Simulation summary

rev-vdW-DF2 gives SiMe2(NMe2)2 adsorbed on bare Cu(100) (coverage 0.99 per nm², intact) a shortest bond from adsorbate N to surface Cu of 2.30 Å.